DFT results

Zn4PdSr (F-43m)
functional: DFT-PBEsol
lowest optical phonon at the zone centre (negative if imaginary): 72.21 cm⁻¹

ZrSiSb2 (Amm2)
functional: MS-PBEl
remark: doubtful
density of states within about 0.2 eV of the Fermi level: 0.115 states/eV per atom

diniobium nitride (R-3m), at 8 GPa
functional: PET-OMat-S (machine-learned potential)
lowest optical phonon at the zone centre (negative if imaginary): 143.9 cm⁻¹

Al5As2Sb3 (Imm2)
functional: DFT-PBEsol
formation energy: -0.23 eV/atom

GaAl2As2Sb (Pm)
functional: hybrid DFT (HSE06)
calculated smallest direct gap: 1.411 eV

PtLa2Se (R-3m)
functional: DFT (r2SCAN)
remark: doubtful
mean Fermi velocity: 2.742 10⁵ m/s

Pt3Au2 (R-3m), +4.5% shear strain between [11-20] and [0001]
functional: DFT (r2SCAN)
mean distance to the nearest neighbour: 2.792 Å
shortest distance from Pt to its first shell of neighbours: 2.763 Å
longest distance from Pt to its first shell of neighbours: 2.936 Å

Ba2SrY4O9 (R3)
functional: DFT (r2SCAN)
volume: 16.8 Å³/atom

Rb2AcBiS4 (P2/m), at 4 GPa
functional: DFT (r2SCAN)
lattice constant a: 7.269 Å
lattice constant b: 4.210 Å
lattice constant c: 7.829 Å
density: 5.359 g/cm³
mean distance to the nearest neighbour: 2.951 Å
shortest distance from Rb to its first shell of neighbours: 3.198 Å

rhombohedral aluminium fluoride
functional: PET-MAD-S 1.6+D3(BJ) (machine-learned potential)
formation energy: -3.89 eV/atom
measured: formation enthalpy -1504 kJ/mol, or -3.897 eV/atom (298 K)

GaNbTiHf (P4mm)
functional: DFT-PBEsol
formation energy: -0.28 eV/atom

AlFe2Zr2 (C2/m)
functional: SevenNet-l3i5 (machine-learned potential)
volume: 16.3 Å³/atom